Task: estimate the r²SCAN result for Rh5La2Ge4 (Fmmm).
Answer: free-carrier plasma frequency 3.47 eV, rms electron group velocity at E_F 4.35 ×10⁵ m/s, ρ_0 × λ 19.9 ×10⁻¹⁶ Ω m², lowest Drude plasma frequency 2.41 eV, maximum Drude plasma frequency 4.88 eV and resistivity × MFP along the best axis 11.4 ×10⁻¹⁶ Ω m²

Q: What does HSE give for Sr2GeS8O28 (P21/c)?
A: The calculated minimum direct band gap is 5.73 eV and the bandgap calculated with spin–orbit coupling (SOC) is 5.73 eV.

Task: estimate the r²SCAN result for TiTaGaC (P63mc).
Answer: mean Bader charge on titanium atoms 1.51 e, mean Bader charge on tantalum atoms 1.32 e, mean Bader charge on gallium atoms -0.81 e and mean Bader charge on carbon atoms -2.03 e

Q: What does r²SCAN give for Mg4ZrNb3N8 (R-3m)?
A: The density of states at the Fermi level is 0.26 per eV per atom.